Computed values

When AgAsNa2S3Se (space group No. 8) is calculated with PBEsol, the mean distance from the Na site to its 4 nearest neighbours is 2.840 Å. When HgNa2SSe3Si (space group No. 8) is calculated with HSE06, the mean distance from the Na site to its 4 nearest neighbours is 2.922 Å. When NaO3Ru (space group No. 11) is calculated with r²SCAN, the mean distance from the Na site to its 4 nearest neighbours is 2.404 Å.